Simulation summary

Ca2BiO2(AsO4) [Cmc21], neutral O vacancy; r²SCAN with the RPA's correction; O vacancy formation energy with RPA correction: 3.26 eV
scheelite-type SrMoO4 [I41/a], neutral O vacancy; r²SCAN with the RPA's correction; O vacancy formation energy with RPA correction: 5.16 eV
orthorhombic perovskite calcium hafnium oxide, neutral vacancy on the O sublattice (VO); r²SCAN with the RPA's correction; O vacancy formation energy with RPA correction: 7.32 eV
barium zinc oxide [P3$_{1}$21], neutral vacancy on the O sublattice (VO); r²SCAN with the RPA's correction; O vacancy formation energy with RPA correction: 4.80 eV
argentic oxide [P2$_{1}$/c], neutral vacancy on the O sublattice (VO); r²SCAN with the RPA's correction; O vacancy formation energy with RPA correction: 1.09 eV
cubic monocalcium silicate perovskite, neutral vacancy on the O sublattice (VO); r²SCAN with the RPA's correction; O vacancy formation energy with RPA correction: 6.78 eV
BeO$_{2}$Zn [I$\bar{4}$2d], neutral vacancy on the O sublattice (VO); r²SCAN with the RPA's correction; O vacancy formation energy with RPA correction: 5.51 eV
CO$_{5}$Ti$_{4}$ [C2/m], neutral vacancy on the O sublattice (VO); r²SCAN with the RPA's correction; O vacancy formation energy with RPA correction: 5.35 eV
NbO$_{4}$Ru [I4$_{1}$md], neutral vacancy on the O sublattice (VO); r²SCAN+rVV10 with the RPA's correction; O vacancy formation energy with RPA correction: 4.32 eV
ScAl(BO3)2 [R-3], neutral O vacancy; r²SCAN with the RPA's correction; O vacancy formation energy with RPA correction: 7.09 eV
HfMoO$_{4}$ [C2/m], neutral vacancy on the O sublattice (VO); r²SCAN with the RPA's correction; O vacancy formation energy with RPA correction: 4.40 eV
olivine-type GeLiO$_{4}$Sc, neutral vacancy on the O sublattice (VO); r²SCAN with the RPA's correction; O vacancy formation energy with RPA correction: 3.90 eV
NaScGe2O6 [C2/c], neutral O vacancy; r²SCAN with the RPA's correction; O vacancy formation energy with RPA correction: 3.96 eV
CuLi$_{3}$O$_{2}$ [Ibam], neutral vacancy on the O sublattice (VO); r²SCAN with the RPA's correction; O vacancy formation energy with RPA correction: 5.42 eV
monoclinic gallium sesquioxide, neutral vacancy on the O sublattice (VO); r²SCAN with the RPA's correction; O vacancy formation energy with RPA correction: 4.47 eV
cubic barium metastannate [Pm$\bar{3}$m], neutral vacancy on the O sublattice (VO); r²SCAN with the RPA's correction; O vacancy formation energy with RPA correction: 4.74 eV
rutile-type iridium(IV) oxide, neutral vacancy on the O sublattice (VO); r²SCAN with the RPA's correction; O vacancy formation energy with RPA correction: 3.56 eV
O$_{5}$PaSb [C2/c], neutral vacancy on the O sublattice (VO); r²SCAN with the RPA's correction; O vacancy formation energy with RPA correction: 3.85 eV
Cu$_{3}$Fe$_{2}$MgO$_{8}$ [R$\bar{3}$m], neutral vacancy on the O sublattice (VO); r²SCAN with the RPA's correction; O vacancy formation energy with RPA correction: 1.39 eV
magnesium orthogermanate [Fd$\bar{3}$m], neutral vacancy on the O sublattice (VO); r²SCAN with the RPA's correction; O vacancy formation energy with RPA correction: 5.13 eV
tantalum(II) oxide [Pm$\bar{3}$m], neutral vacancy on the O sublattice (VO); r²SCAN with the RPA's correction; O vacancy formation energy with RPA correction: 5.51 eV